amorphous InGaZnO4 of low density (5.53 g/cm³), Ga atom (bonded to 4 O at 1.78 to 1.97 Å), defect-free, quenched sample 8 by HSE06 on r²SCAN geometries (remark: such values missed their lab check; a learned potential made the glass; the sign means little, as η is near 1) → ⁷¹Ga quadrupole coupling constant (C_Q) -22.5 MHz
amorphous Ga2O3, Ga atom (bonded to 4 O; 3.20 Å from the defect) at interstitial H (charge -1; as a hydroxyl; nearest metals Ga at 2.4 Å, Ga at 2.4 Å, Ga at 2.5 Å, Ga at 2.8 Å and Ga at 3.2 Å) by HSE06 on r²SCAN geometries (remark: such values missed their lab check; a learned potential made the glass; metals trap two of the electrons, and in HSE06 such forms are almost never as stable as charge +1; includes a lasting rearrangement of the glass) → ⁷¹Ga quadrupole coupling constant (C_Q) 10.0 MHz